{"formula": "cadmium(II) sulfide", "sg": "P63mc, No. 186", "observed": "CdS (wurtzite, P63mc): electron mass = 0.205 m_e (single crystal, exciton magneto-absorption)", "xc": "r²SCAN+rVV10", "average electron effective mass [m₀]": 0.16}
{"formula": "Na4CrTi3S8", "sg": "R3m", "xc": "r2SCAN meta-GGA", "average electron effective mass [m₀]": 0.88}
{"formula": "Bi2Cl7Cs", "sg": "Cmmm, No. 65", "xc": "r²SCAN+rVV10", "average electron effective mass [m₀]": 0.25}
{"formula": "IIrSe", "sg": "C2/m, No. 12", "xc": "r²SCAN+rVV10", "average electron effective mass [m₀]": 0.47}